DFT results

crystal & space group & case & method & remark & energy relative to the R-3m order [meV/atom] \\
\hline
orthorhombic TiAg & Imma & - & PET-OMat-S (machine-learned potential) & - & 26.13 \\
cubic PdAu & Fd-3m & - & SCAN & doubtful: it includes the strain energy of another functional's geometry & -1.559 \\
orthorhombic Ca2BiI & Imma & - & HSE & doubtful: it includes the strain energy of another functional's geometry & 34.78 \\
cubic CaGeTe2 & Fd-3m & - & GGA-PBEsol & - & 1.069 \\
InSbTe2 & Fd-3m & - & r²SCAN & - & 0.714 \\
monoclinic ordered Zr0.25Ti0.75S2 & C2/m & - & HSE06+D3 & - & -0.117 \\
orthorhombic Ba2PdS & Imma & - & DFT-LDA & doubtful: it includes the strain energy of another functional's geometry & -10.29 \\
orthorhombic ThBi & Imma & - & HSEsol+SOC & doubtful: it includes the strain energy of another functional's geometry & -41.99 \\
CuInSe2 & C2/m & - & HSE & doubtful: it includes the strain energy of another functional's geometry & 5.930 \\
monoclinic Sb2AsTe & C2/m & 50% unlike-species pairs, P2/m ordering & PBEsol+SOC & doubtful: it includes the strain energy of another functional's geometry & 1.604 \\
Au2SnSb & Fd-3m & - & GGA-PBEsol & - & 0.740 \\
orthorhombic AgInSe2 & Imma & - & MS1 & doubtful: it includes the strain energy of another functional's geometry & 18.21 \\
orthorhombic ordered NaBr0.5I0.5 & Imma & - & r²SCAN & - & 5.939 \\
Pb4STe3 & R-3m & R3m order with 25% unlike pairs & GGA-PBEsol & - & 0.088 \\
monoclinic ordered Hf1.5Zr0.5C & Pm & - & vdW-DF & doubtful: it includes the strain energy of another functional's geometry & 0.245 \\
orthorhombic CaHfN2 & Imma & ordered C2/m structure & DFT-LDA & doubtful: it includes the strain energy of another functional's geometry & 149.2 \\
monoclinic Sc2Pd4ZnIn & C2 & - & BEEF-vdW & doubtful: it includes the strain energy of another functional's geometry & -1.408 \\
rhombohedral Pb2SnCdTe4 & R3m & 20% unlike-species pairs, R3m ordering & DFT-LDA & doubtful: it includes the strain energy of another functional's geometry & 1.925 \\
LiYbTe2 & P4/mmm & - & r²SCAN & - & 102.4 \\
IrCo2PdGa4 & C2/m & C2/m order & HSEsol & doubtful: it includes the strain energy of another functional's geometry & 2.004 \\
monoclinic ordered Hf0.75Zr0.25S2 & P2/m & - & vdW-DF-cx & doubtful: it includes the strain energy of another functional's geometry & 0.103 \\
tetragonal La2SbSe & P4/mmm & - & RPA@r²SCAN & doubtful: it includes the strain energy of another functional's geometry & 13.08 \\
orthorhombic ordered ScAs0.5Sb0.5 & Imma & - & HSE & doubtful: it includes the strain energy of another functional's geometry & 24.68 \\
rhombohedral LaLuP2 & R-3m & 50% unlike-species pairs, P2/m ordering & r²SCAN & - & 0.003 \\
monoclinic ordered NiTe0.5Se1.5 & C2/m & - & r²SCAN+D3(BJ) & doubtful: the cells may differ in a second way, such as a distortion that only some of them made, so their differences needn't come from the stated change & -35.41 \\
orthorhombic ordered LaAs0.5Sb0.5 & Imma & - & HSE & doubtful: it includes the strain energy of another functional's geometry & 15.68 \\
monoclinic Pt3PdSe8 & P2/m & - & CHGNet 0.3.0 (machine-learned potential) & doubtful: it includes the strain energy of another functional's geometry & 2.441 \\
SnGeSe2 & Imma & - & r²SCAN & - & 13.00 \\
orthorhombic AgSn2Sb & Imma & - & MS0 & doubtful: it includes the strain energy of another functional's geometry & 28.65 \\
rhombohedral Sr2BiI & R-3m & 50% unlike-species pairs, P2/m ordering & HISS & doubtful: it includes the strain energy of another functional's geometry & -0.005 \\
rhombohedral PbMgSSe & R3m & 50% unlike-species pairs, R3m ordering & SevenNet-0 (machine-learned potential) & - & -10.91 \\
NaTbO2 & C2/m & P2/m order with 50% unlike pairs & HSE & doubtful: it includes the strain energy of another functional's geometry & 0.014 \\